First-principles data

formula & space group & case & theory & mean atomic volume [Å3/atom] \\
\hline
monoclinic InGaAlAs$_3$ & Cm & - & DFT (r2SCAN) & 24.5 \\
L12 NiPd$_3$ & - & - & PET-OMat-S (machine-learned potential) & 14.3 \\
Sn6GeSi9 & R3m & -1.5% uniaxial strain along [11-20] & DFT (PBEsol) & 25.8 \\
rhombohedral ZnSnN$_2$ & R3m & - & AM05 & 13.8 \\